We ran r2SCAN ΔSCF on r2SCAN+rVV10 geometries on a C atom (in C5HF6O2; bonded to 3 F and C; C-F 1.33 to 1.35 Å, C-C 1.52 Å) of reacted hexafluoroacetylacetone (enol) (split into C5HF6O2 (on Si) and H (on O)) on dried amorphous SiO2, with strained, exposed Si and 1.4 free OH per nm² (coverage 0.69 per nm²) (remark: not checked against measurements; one small patch, and a learned potential made the glass; the surface is metastable, as it has a lower form; other products may be lower) and found that its shift in C 1s binding energy from that of C bonded to 3 F and C in hexafluoroacetylacetone vapor (1.32, 1.34, 1.35 and 1.54 Å from its non-hydrogen neighbors) is -0.30 eV, its initial-state part of the C 1s shift (relative to C bonded to 3 F and C in gaseous Hhfac, 1.32, 1.34, 1.35 and 1.54 Å from its heavy neighbours) is 0.40 eV and its final-state (screening) part of the C 1s shift (relative to C bonded to 3 F and C in gaseous Hhfac, 1.32, 1.34, 1.35 and 1.54 Å from its heavy neighbours) is -0.70 eV.